Computed values

individual ruthenium adatom on a two-monolayer pseudomorphic zinc film on Cu(111)
functional: r²SCAN+rVV10
remark: this method missed its lab check on metal adatoms; the adatom is metastable, as it's lower once it enters or rearranges the surface; functionals disagree on its spin; the added element's arrangement is assumed
energy of adsorption from the free atom (negative for stable adsorption): -3.587 eV